DFT results

| Crystal | Space group | Case | Method | Remark | Result |
|---|---|---|---|---|---|
| In3Ga3Al4P6As4 | Cm | - | PET-OMat-S (machine-learned potential) | - | E_form -0.39 eV atom⁻¹ |
| TaCsCl3 | P63/mmc | - | rSCAN | doubtful: the k-mesh, or the interpolation on it, may be too coarse | D(E) averaged from about 0.2 eV below to about 0.2 eV above EF 0.044 states/eV per atom |
| FeSi2 | Cmce | -3% biaxial strain in the (010) plane | mTASK | - | electron effective mass m* 3.67 mₑ |
| Ga4CoSc5 | P4/mmm | -3% biaxial strain in the (001) plane | DFT-PBEsol | - | volume 17.2 A^3/atom |